First-principles data

## ReMoS$_4$, 2D form, biaxial strain ε$_∥$ = +1.6%
CHGNet 0.3.0 (machine-learned potential) results
energy relative to the unstrained cell: 5.873 meV/atom
mean in-plane stress, positive in tension: 1.912 N/m

## NbLaBa$_2$O$_6$ (space group Pmm2)
HSE06@PBE results
calculated smallest direct gap: 4.703 eV

## MoGe (space group P2$_1$3)
PBE results
volume: 15.6 Å³/atom

## In$_2$AuPd$_2$Ag (space group P3m1), (11-20)-plane biaxial strain: -0.8%
PBEsol results
strain normal to the (11-20) plane: 0.864 %

## Hg4SSe3 (space group Pm)
PET-MAD-S 1.6+D3(BJ) (machine-learned potential) results
remark: without LO-TO splitting
highest zone-center phonon: 249 cm-1

## Cd4HgS5 (space group Imm2), +3% biaxial strain in the (001) plane
PET-MAD-S 1.6+D3(BJ) (machine-learned potential) results
volume: 25.3 Å³/atom

## AlHf (space group P4/mmm)
PBEsol results
elastic Debye temperature: 332.6 K

## HfTi3N4 (space group Cmmm)
GFN1-xTB (tight binding) results
volume: 9.3 Å³/atom